At the DD-PBE0 on HSE06 geometries level, Ca on the Al site neighboring Ti on the Al site in wurtzite AlN in P6_3mc (charge -1, spin 1/2, about Cs symmetry, nucleus: N with 3 Al at 1.86 to 1.87 Å and 1 Ti at 2.05 Å, 2.05 Å from the atom with the most spin) shows an isotropic part of the nitrogen-14 hyperfine tensor of -2.92 MHz, a dipolar hyperfine coupling T of ¹⁴N (A∥ = A_iso + 2T) of 1.28 MHz and a net spin within the atom's Voronoi cell of 0.029 electrons.
According to DD-PBE0 on HSE06 geometries, Rh on the Ga site in wurtzite GaN (charge +1, spin 1/2, about C1 symmetry, nucleus: N with 3 Ga at 1.94 to 1.99 Å and 1 Rh at 1.98 Å, 1.98 Å from the atom with the most spin) has an isotropic part of the nitrogen-14 hyperfine tensor of 16.5 MHz, a dipolar hyperfine coupling T of ¹⁴N (A∥ = A_iso + 2T) of 7.18 MHz, a ¹⁴N NQCC of 1.49 MHz and a net spin within the atom's Voronoi cell of 0.128 electrons.